Computed values

Si(100)-(2×1):Br with one Br on each dimer atom, etch step (*Si)2SiBr2 + Br(g) → (*Si)SiBr3 + *Si• (Br• breaking the Si-Si back bond; once the site has reacted with 1 Br2), surface unit cell of 1.18 nm² by r²SCAN+rVV10 (remark: includes the strain of a crowded layer; one ligand starts as a bridge to another atom; other bonds change too; without the halogen atom's spin-orbit coupling) → zero-point energy correction to the reaction energy, from separated reactants to product 0.00 eV